Simulation summary

formula & symmetry & method & result \\
\hline
Ba3Mg3Sn8 intermetallic & Immm, orthorhombic & r2SCAN & volume 32 Å3/atom \\
CaCo2(P2O7)2 & P1 & r2SCAN+U & principal EFG component V_zz at the Ca site -2.98 ×10²¹ V/m²; quadrupole asymmetry parameter for calcium 0.97; modulus of the calcium nuclear quadrupole coupling e²Qq/h 2.94 MHz; highest ν_NQR(Ca) 0.565 MHz \\
TaCoRuGa & F-43m & r2SCAN & largest sphere-integrated spin magnetic moment 1.38 μB \\
Na4Ce3InS8 (sodium cerium indium sulfide) & R-3m, rhombohedral & HSE06 & computed bandgap energy 1.5 eV \\
TiOF & P41212 & r2SCAN+U & computed minimum direct energy gap 1.67 eV \\
K2SrCdF6 (potassium strontium cadmium fluoride) & P2_1/c, monoclinic & HSE06 & computed bandgap energy 7.0 eV \\
Fr2KLaBr6 (francium potassium lanthanum bromide) & Fm-3m, cubic & HSE06 & computed minimum direct energy gap 5.30 eV; computed E_g (with SOC) 5.19 eV; computed SOC-corrected minimum direct gap 5.19 eV \\
Mn3Ru4Ga intermetallic & Pmmm, orthorhombic & r2SCAN & n(Mn 3d) per atom summed over filled states 5.5; barycentre of the filled part of the Mn 3d band referenced to the Fermi energy -2.89 eV; n(Ru 4d) per atom summed over filled states 7.4; barycentre of the filled part of the Ru 4d band referenced to the Fermi energy -2.57 eV; n(Ga 4s) per atom summed over filled states 1.1; barycentre of the filled part of the Ga 4s band referenced to the Fermi energy -7.37 eV \\
Zn2NiSbO6 & P2_1/m, monoclinic & r2SCAN+U & elastic stiffness C46 -3.9 GPa \\
CaCd3O4 (calcium cadmium oxide) & Pm-3m, cubic & r2SCAN & Ca–O nearest-neighbor distance 2.36 Å; Cd–O nearest-neighbor distance 2.36 Å \\
Ti5Ir6Ga intermetallic & Immm, orthorhombic & r2SCAN & formation energy from the elements -0.9 eV per atom \\
YTi2Ru3 intermetallic & P4/mmm, tetragonal & r2SCAN & optical absorption per unit volume of a small spherical particle in water between 400 and 700 nm 8.4 μm²/μm³; optical absorption per unit volume of a small spherical particle in water between 700 and 1350 nm 4.0 μm²/μm³ \\
Sr3In8Sn3 & Immm & r2SCAN & shortest In–In distance 2.85 Å; In–Sn nearest-neighbor distance 3.01 Å; Sr–Sn nearest-neighbor distance 3.54 Å; Sr–In nearest-neighbor distance 3.62 Å \\
Bi2ZnFeO6 (bismuth zinc iron oxide) & R3, rhombohedral & r2SCAN+U & volume 13 Å3/atom \\
Y6As2PSe3 & C2/m, monoclinic & r2SCAN & Y–P nearest-neighbor distance 2.77 Å; Y–As nearest-neighbor distance 2.84 Å; Y–Se nearest-neighbor distance 2.93 Å \\
Y3IrIn3Si2 (yttrium iridium indium silicide) & P-62m, hexagonal & r2SCAN & principal EFG component V_zz at the Y site 2.91 ×10²¹ V/m²; quadrupole asymmetry parameter for yttrium 0.66; principal EFG component V_zz at the In site -15.4 ×10²¹ V/m²; quadrupole asymmetry parameter for indium 0.37; modulus of the indium nuclear quadrupole coupling e²Qq/h 287 MHz; highest ν_NQR(In) 47.4 MHz \\